DFT results

When cuprous sulfide (Pn-3m, cubic) is calculated with GLLB-SC, the CBM effective mass is 0.30 m_e.